Calculated properties

Sc2InN3 (I4/mmm), -1.2% uniaxial strain along [001] | PBEsol | stiffness matrix element C33 380.4 GPa | stiffness matrix element C44 140.2 GPa | strain energy per atom 1.569 meV per atom | longitudinal stress in uniaxial tension (+) or compression (−) -3.524 GPa | Voigt-Reuss-Hill Poisson ratio ν_VRH 0.231 | polycrystalline longitudinal sound velocity 8.065 km s⁻¹
Ge₂SiC (P4̄m2, #115), (001) biaxial strain, ε = +1.5% | PBEsol | stiffness matrix element C33 187.3 GPa | stiffness matrix element C44 93.22 GPa | strain energy per atom 4.510 meV per atom | average in-plane normal stress (+ tensile, − compressive) 2.935 GPa | Voigt-Reuss-Hill Poisson ratio ν_VRH 0.210 | polycrystalline longitudinal sound velocity 6.561 km s⁻¹